NbCl₂BrI (Immm, No. 71), S_{Cl} center, on 1 of 12 sublattice sites
functional: r2SCAN+D3(BJ)
net spin moment of the cell: 1 μB
largest spin moment on one atom: 0.495 μB

cubic antiperovskite Ca₃GeO, Sc_{Ca} center, on 1 of 24 sublattice sites
functional: WC
remark: doubtful
net spin moment of the cell: 0.233 μB
largest spin moment on one atom: 0.104 μB

ordered Sr₂NBr₀.₅I₀.₅ (R3̄m, No. 166), neutral V_{Sr} center (site 2 of 2), 32 atoms per supercell
functional: BEEF-vdW
net spin moment of the cell: 1.998 μB
largest spin moment on one atom: 0.400 μB

Cu2CrGaO4 (C2/m), Pb substituting for Cu, 1 in 8
functional: r2SCAN+rVV10
remark: doubtful
net spin moment of the cell: 0.000 μB
largest spin moment on one atom: 2.542 μB

AgC₄N₃ (silver tricyanomethanide) (Ima2, No. 46), Pd_{Ag} center, on 1 of 4 sublattice sites
functional: rVV10
net spin moment of the cell: 1 μB
largest spin moment on one atom: 0.544 μB

Fe₂TiO₅ (ferric titanate) (C2/c, No. 15), Zr_{Ti} center, on 1 of 4 sublattice sites
functional: r2SCAN meta-GGA
net spin moment of the cell: 0.000 μB
largest spin moment on one atom: 3.850 μB

SrLu₂O₄ (strontium lutetium oxide) (Cmcm, No. 63), In_{Sr} center, on 1 of 4 sublattice sites
functional: r2SCAN+rVV10
net spin moment of the cell: 1 μB
largest spin moment on one atom: 0.193 μB

rubidium zinc germanide Rb₂ZnGe (Cmcm, No. 63), neutral Liᵢ center, 32 atoms per supercell
functional: DFT (PBEsol)
remark: doubtful
net spin moment of the cell: 0.260 μB
largest spin moment on one atom: 0.012 μB